monoclinic HfO₂ (space group P2₁/c), substitutional Ti on the Hf site, total spin moment of 1 μB in the -1 charge state and 2 μB in the -2 charge state; DD-r2SCAN (remark: the host also self-traps holes; such values missed their lab check); vertical emission energy if radiative (hole capture at charge -2): 4.69 eV